Calculations on AuCu₂Te₃ (space group Cmcm, orthorhombic) with r²SCAN+D4 yield a formation energy from the elements of 0.01 eV atom⁻¹.
With r²SCAN, we obtain for Al₂ZnSiN₄ (space group Cmc2₁, orthorhombic) a formation energy from the elements of -1.27 eV atom⁻¹.
Calculations on ordered BaSe₀.₅S₀.₅ (space group R3̄m, rhombohedral) with HSE06 yield a formation energy from the elements of -2.30 eV atom⁻¹.
Calculations on ordered Cd₀.₅Zn₀.₅P₂ (space group P4₁, tetragonal) with r²SCAN+rVV10 yield a formation energy from the elements of -0.23 eV atom⁻¹.
Calculations on Ga₂InSb₂As (space group Cmc2₁, orthorhombic) with r²SCAN+rVV10 yield a formation energy from the elements of -0.25 eV atom⁻¹.
With r²SCAN+rVV10, we obtain for Sn₈In₃Rh₉K₃ (space group P6̄m2, hexagonal) a formation energy from the elements of -0.41 eV atom⁻¹.
Calculations on AcRh (space group P63/mmc) with r²SCAN yield a formation energy from the elements of -0.75 eV atom⁻¹.
With r²SCAN+rVV10, we obtain for NaHf8Cu4Si8As4Te2Se2Cl (space group P4/nmm) a formation energy from the elements of -0.85 eV atom⁻¹.
Calculations on TiHgTe₂ (space group P6₃/mmc, hexagonal) with r²SCAN yield a formation energy from the elements of -0.57 eV atom⁻¹.
Calculations on Ga₅O₆N (space group P6₃mc, hexagonal) with r²SCAN+rVV10 yield a formation energy from the elements of -1.79 eV atom⁻¹.
With r²SCAN+rVV10, we obtain for Li2Ca6Mg3ZrS12 (space group Cm) a formation energy from the elements of -2.07 eV atom⁻¹.
Calculations on Sn₂Fe₆B (space group P6̄2m, hexagonal) with r²SCAN yield a formation energy from the elements of 0.09 eV atom⁻¹.
Calculations on Ta₂InBa₄TlO₁₂ (space group P4/m, tetragonal) with r²SCAN yield a formation energy from the elements of -2.83 eV atom⁻¹.
Calculations on W₁₂CrY₁₁O₄₈ (space group P2/m, monoclinic) with r²SCAN+U yield a formation energy from the elements of -2.85 eV atom⁻¹.
Calculations on HgCu₁₂Sr₅Si₆Se₂₄ (space group C2, monoclinic) with r²SCANh yield a formation energy from the elements of -0.80 eV atom⁻¹.
Calculations on La₇CsGe₃Te₅ (space group P2₁/m, monoclinic) with r²SCAN yield a formation energy from the elements of -1.56 eV atom⁻¹.
Calculations on PbS (space group Cmcm) with r²SCAN+rVV10 yield a formation energy from the elements of -0.65 eV atom⁻¹. In the lab, PbS (Fm-3m) shows a formation enthalpy of -100 kJ/mol (298 K).
Calculations on CoMo₂B₂ (space group Immm, orthorhombic) with r²SCAN yield a formation energy from the elements of -0.46 eV atom⁻¹.
With r²SCAN+rVV10, we obtain for Be6BPO4N4 (space group P-42m) a formation energy from the elements of -2.11 eV atom⁻¹.
With r²SCAN, we obtain for Nb₆Hf₂₀N₂₇ (space group Fm3̄m, cubic) a formation energy from the elements of -1.77 eV atom⁻¹.
Calculations on PbTi₂N (space group P6₃/mmc, hexagonal) with OFR2 yield a formation energy from the elements of -1.05 eV atom⁻¹.
Calculations on Rh₂CrSe₄ (space group C2/m, monoclinic) with r²SCAN yield a formation energy from the elements of -0.56 eV atom⁻¹.
With optB86b-vdW, we obtain for Ga₄Sb₃Se₄ (space group P312, trigonal) a formation energy from the elements of -0.35 eV atom⁻¹.
With r²SCAN+rVV10, we obtain for Bi6Nb5Se16 (space group Cm) a formation energy from the elements of -0.70 eV atom⁻¹.
Calculations on ordered MgSe₀.₅S₀.₅ (space group I4̄2d, tetragonal) with r²SCAN yield a formation energy from the elements of -1.56 eV atom⁻¹.
Calculations on Hf₃LaN₄ (space group P6₃/mmc, hexagonal) with r²SCAN yield a formation energy from the elements of -1.82 eV atom⁻¹.
Calculations on WYSbO₆ (space group P2₁2₁2₁, orthorhombic) with HSE06 yield a formation energy from the elements of -2.37 eV atom⁻¹.
With r²SCAN0, we obtain for Sr3Y8CuF32 (space group P1) a formation energy from the elements of -4.34 eV atom⁻¹.
Calculations on Zr₂₄CaNa₉N₃₆ (space group P2/m, monoclinic) with r²SCAN yield a formation energy from the elements of -1.60 eV atom⁻¹.
With r²SCAN, we obtain for CsHf8Zr4N16 (space group R-3m) a formation energy from the elements of -1.71 eV atom⁻¹.
With r²SCAN+rVV10, we obtain for Al₃SbTe₃ (space group R3m, rhombohedral) a formation energy from the elements of -0.41 eV atom⁻¹.
With r²SCAN+rVV10, we obtain for Bi₂Sc₄O (space group I4/mmm, tetragonal) a formation energy from the elements of -1.39 eV atom⁻¹.